First-principles data

We ran PET-OMat-S (machine-learned potential) on monoclinic Y2GeSnO7 (space group Cm, No. 8) (biaxially strained by -2.25% in the (010) plane) and found that its ΔE vs. the undeformed cell is 7.683 meV/atom and its mean in-plane stress σ_∥ (positive = tensile) is -3.528 GPa. We ran PBE+D3(BJ) on beta-PbO (space group Pbcm) (+4.5% shear strain between [001] and [100]) and found that its ΔE vs. the undeformed cell is 0.957 meV/atom and its shear component of the stress tensor is 0.354 GPa. When hcp copper (space group P63/mmc, No. 194) (under biaxial strain of +2% in the (0001) plane, other dimensions fixed) is calculated with PET-OMAD-S (machine-learned potential), the ΔE vs. the undeformed cell is 9.425 meV/atom and the mean in-plane stress σ_∥ (positive = tensile) is 6.167 GPa. When ScInGa2O6 (space group R3) (+0.8% biaxial strain in the (0001) plane) is calculated with PBEsol, the ΔE vs. the undeformed cell is 1.506 meV/atom and the mean in-plane stress σ_∥ (positive = tensile) is 3.041 GPa. When orthorhombic PdAuSn8 (space group C222, No. 21) (under biaxial strain of +1.6% in the (010) plane, other dimensions fixed) is calculated with PET-MAD-S 1.6 (machine-learned potential), the ΔE vs. the undeformed cell is 4.609 meV/atom and the mean in-plane stress σ_∥ (positive = tensile) is 1.788 GPa. When monoclinic Cu6SnMoS8 (space group Pm, No. 6) (under biaxial strain of +1% in the (001) plane, other dimensions fixed) is calculated with PBEsol, the ΔE vs. the undeformed cell is 1.942 meV/atom and the mean in-plane stress σ_∥ (positive = tensile) is 1.876 GPa. We ran Stillinger-Weber (force field) on CdHgZn2Te4 (space group Cm) (+2% uniaxial strain along [010]) and found that its ΔE vs. the undeformed cell is 2.197 meV/atom and its σ (uniaxial, tension positive) is 1.144 GPa. We ran CHGNet 0.3.0 (machine-learned potential) on TaGe2 (space group P6222) (+1.5% biaxial strain in the (0001) plane) and found that its ΔE vs. the undeformed cell is 4.534 meV/atom and its mean in-plane stress σ_∥ (positive = tensile) is 2.714 GPa.